Simulation summary

Calculations on a Ga atom (bonded to 4 O; 3.47 Å from the defect) at an O vacancy holding one H (charge -1; as H on metal; the missing O was bonded to 2 In and 1 Ga; nearest metals Ga at 1.5 Å, In at 1.8 Å, In at 2.3 Å, Zn at 3.1 Å and Zn at 3.2 Å) in melt-quenched amorphous InGaZnO$_{4}$ (quench rate 3 K/ps) with HSE06 on r2SCAN geometries (remark: such values missed their lab check; a learned potential made the glass; it may ionize in a larger cell; metals trap two of the electrons, and in HSE06 such forms are almost never as stable as charge +1) yield a ⁷¹Ga C_Q of 3.8 MHz.